First-principles data

Within B2GP-PLYP-D3(BJ)//ωB97X-D3(BJ), gaseous Rh(dmae)⁻ (quartet, anion of: (2-dimethylaminoethoxo)rhodium) (remark: the doublet is spin-contaminated, so the true gap may differ much; a ground state's spin is unsure) is found to have a ΔE_elec (doublet − quartet) of 0.23 eV. Within r²SCAN+rVV10//rev-vdW-DF2, N adatom on Al/Ir-terminated IrAl(110) (remark: the same calculation in rev-vdW-DF2 missed its lab check) is found to have a formation energy relative to NH3(g) and H2(g) of 0.96 eV. the (11-25)[1-100] symmetric tilt grain boundary in hcp Ti was studied in r2SCAN meta-GGA (remark: a lower structure may exist; may depend on the cell's size), where its d_min(Ti-Ti) equals 2.54 Å. Within HSE06 on r²SCAN+rVV10 geometries, tetragonal P42/nmc Hf0.5Zr0.5O2 with Al and Ta substituting 3.12% and 3.12% of the cations, respectively (no applied stress, one SQS realization with cell contents Hf15Zr15AlTaO64) (remark: not checked against measurements) is found to have a ΔE_HOMO relative to the polar Pca2_1 phase, aligned at the anions of -0.18 eV and a conduction band edge relative to that of the polar Pca21 phase, with levels aligned at the anions of 0.16 eV. Within CCSD(T)//PBE0-D3(BJ), the gas-phase reaction Al(iPr-amd)I2 → AlHI2 + CH3CH(CH3)NC(CH3)NC(CH3)CH3 (iPr-amd: N,N'-diisopropylacetamidinate) (remark: the same calculation in ωB97M-V missed its lab check on main-group barriers; the saddle lies below the separated products; a bond opens before this saddle, over an unknown barrier) is found to have a ΔH‡_298 (single step) of 192.7 kJ mol⁻¹. Within ωB97M-V/SMD//B3LYP-D4 with 12 explicit outer waters, aqueous [WO2(C4H3O6)(OH)(H2O)]²⁻ (octahedral, singlet, ligand bound by 1 alcohol O and 1 carboxyl O, protonated at alcohol O; ligand, in any protonation state: L-tartrate) is found to have a combined IAO charge of all outer-sphere H2O molecules of -0.45 e. An In atom (bonded to 5 O at 2.03 to 2.30 Å) in low-density amorphous structure of InGaZnO4 at 4.75 grams per cubic centimetre (defect-free, melt-quenched sample 1) was studied in LAK on r²SCAN geometries (remark: such values missed their lab check, which had only other elements; a learned potential made the glass), where its ¹¹⁵In quadrupole coupling C_Q (eQV_zz/h) equals -312 MHz. Within LC-ωPBE-D3(BJ)/SMD//B3LYP-D4, the aq. reaction producing SiF(OH)(GeH3)2 + H2 from HF + SiH(OH)(GeH3)2 (1 molar in pure water, molecules treated as undissociated, explicit solvent omitted) (remark: checked against only a few measurements; the continuum hydrates HF too weakly) is found to have a Gibbs free energy change for the reaction at 25 °C of -104.0 kJ mol⁻¹. Within r²SCAN-D4//ωB97X-D3(BJ), gaseous 2-C5F8 (name: octafluoro-2-pentyne) is found to have an adiabatic ionisation energy of 11.11 eV. a neutral Cd atom interacting with a neutral Os atom in vacuum (lowest-energy state found, μ > 0 for Os(δ+) polarity) was studied in scalar-relativistic r²SCAN, where its μ at 1.5 Å separation equals 1.48 D, its μ at 1.6 Å separation equals 0.98 D, its μ at 1.8 Å separation equals 0.05 D, its μ at 2 Å separation equals 0.40 D, its μ at 2.2 Å separation equals 0.24 D and its μ at 2.4 Å separation equals -0.01 D. wurtzite Al0.67Sc0.33N with Lu on 2.08% of the cation sites (stress-free, one quasi-random Al31Sc16LuN48 cell) was studied in r2SCAN meta-GGA (remark: the same calculation in r2SCAN+rVV10 missed its lab check), where its electromechanical coupling coefficient k_t² equals 20.1 %. Within r²SCAN ΔSCF, a C self-interstitial paired with a C self-interstitial in 4H-SiC (P63mc) (4H polytype, charge +2, on the C site with 4 Si at 1.88 to 1.90 Å and the C site with 4 Si at 1.89 Å, atom: Si with 5 C at 1.79 to 1.98 Å and 2 Si at 2.63 Å, 1.8 Å from the defect) (remark: such values missed their lab check; the frozen core may make Si's shifts 10 to 20% too large; less sure, as charge may have moved towards the hole) is found to have a ΔEB(Si 2p) relative to the same site in the perfect lattice of 1.29 eV, a Si 2p XPS chemical shift vs. the mean of all silicon sites in the defect-free crystal of 1.30 eV and a final-state relaxation contribution to the Si 2p BE shift from the perfect-lattice value at the same site of -0.14 eV. Within PBEsol ΔSCF on r²SCAN+rVV10 geometries, a surface F atom (bonded to Al of the adsorbate; 1.2 Å below the adsorbate-free surface's top heavy atom) beside reacted AlMe2(OiPr) (turned into C5H13AlFO (with F from the slab, on Si)) on F-terminated Si(100)-(2×1) (one F per dimer atom) (surface concentration Γ = 0.85 nm⁻²) (remark: its lab check passed, but had no case like this; other products may be lower) is found to have a BE(F 1s) relative to E_vac of the surface prior to adsorption (single-line experimental calibration) of 690.42 eV. the gas-phase reaction InF3(NH2Me) → InF3 + MeNH2 was studied in r²SCAN-D4//PBE0-D3(BJ) (remark: this method missed its lab check), where its BDE at 298 K equals 151.6 kJ mol⁻¹. gaseous In(SH)⁻ (doublet, anion of: (sulfanyl)indium) was studied in ωB97X-D3(BJ), where its ZPVE equals 0.214 eV. dissociative ionization of gaseous Sn(OH) by electron impact yielding Sn⁺ + OH + 2 e⁻ was studied in CCSD(T)//ωB97X-D3(BJ) (remark: not checked against measurements), where its thermochemical threshold at 0 K equals 10.85 eV. Within r²SCAN+rVV10, the reaction SiH3CH3(g) → SiH2CH3* + H* (dissociative adsorption; SiH2CH3 goes to the Sb atom and H to the Si atom) at the two atoms of one dimer (bare Si and bare Sb) on 2×1 reconstruction of the clean Si(001) surface (lateral cell area of 2.36 nm²) (remark: this method missed its lab check on barriers) is found to have an activation barrier relative to the adsorbed state of 0.69 eV, a relative energy of the transition state (zero = separated reactants) of 0.28 eV, a reverse reaction barrier of 1.18 eV and an energetic span of the reaction path (largest rise from any state to a later one) of 0.69 eV. Within r²SCAN+rVV10, antipolar orthorhombic HfO2 (space group Pbca) with substitutional silicon at 6.25% of cation sites and charge-uncompensated vacancies at 3.12% of O sites (no applied stress, one SQS realization with cell contents Hf30Si2O62) (remark: not checked against measurements) is found to have an E − E_Pca2_1 of 4.1 meV per formula unit. Si on Sb's site in zinc-blende GaSb (F-43m) (charge -1, no free-carrier scattering, 1e20 defects/cm³) was studied in r²SCAN + T-matrix and Boltzmann transport (remark: this method missed its lab check on dopants that give free carriers; the defect's scattering is probably a little low), where its lattice thermal conductivity κL at 300 K including only the force-constant perturbation of the defect equals 33.3 W/m·K. One Xe atom in organosilicate glass (SiCOH) with one methyl group to each Si (modelled as Si22C22O33H66) (at one cell's bottleneck, centred 1.53 Å from the nearest atom of the undisturbed glass, closest contact Xe to H 2.87 Å) was studied in r²SCAN on r²SCAN+rVV10 geometries (remark: not checked against measurements; the glass is a bond-switching model; what the saddle joins is unconfirmed; one of the path's saddles is unconfirmed, so the barrier may be too low; a lower path may be missing; the top is approximate, as no saddle converged), where its activation energy for permeation, from the gas phase to the top of the easiest path through the glass equals 0.73 eV and its migration energy Em (deepest site to the peak of the lowest-barrier path across the glass) equals 0.57 eV. The Cu interstitial in low quartz (SiO2) (charge +2, spin 1/2, about C1 symmetry, nucleus: O with 2 Si at 1.63 to 1.66 Å, 2.44 Å from the atom with the most spin) was studied in HSE06 hybrid DFT, where its PAW-sphere p spin population of the atom equals 0.010 electrons. Pca2₁ Hf0.5Zr0.5O2 with 3.12% Ca on cation sites, compensated by vacancies on 1.56% of O sites ((001)-oriented film, ε = +3% (biaxial), one Zr16Hf15CaO63 special quasirandom structure, monodomain, x1 along the long cell axis, x3 along P referenced to fluorite) was studied in r²SCAN+rVV10 (remark: not checked against measurements), where its piezoelectric charge constant d33,f of a clamped film, perpendicular to the film plane equals -7.76 pm/V. Within RPBE, a single Mo adatom on one layer of pseudomorphic W on Mo(110) (remark: the same calculation in r2SCAN+rVV10 missed its lab check on metal adatoms; the added element's arrangement is assumed) is found to have an adsorption energy relative to the free atom (negative = bound) of -5.058 eV. Within LAK on r²SCAN geometries, a Ga atom (neighbours O at 1.91, 1.92, 2.11 and 2.17 Å; H at 1.54 Å; nearest metal Ga at 2.83 Å; 1.54 Å from the defect) at an O vacancy holding one H (charge -1; as H on metal; the missing O was bonded to 3 Ga; nearest metals Ga at 1.4 Å, Ga at 1.6 Å, Ga at 2.2 Å, Ga at 3.4 Å and Zn at 3.4 Å) in amorphous Ga-Zn-O with Ga:Zn = 2:1 (remark: such values missed their lab check; a learned potential made the glass; metals trap two of the electrons, and in HSE06 such forms are almost never as stable as charge +1; the sign means little, as η is near 1) is found to have a ⁷¹Ga NMR quadrupolar coupling parameter C_Q of 39.9 MHz and an EFG asymmetry parameter η of 0.98.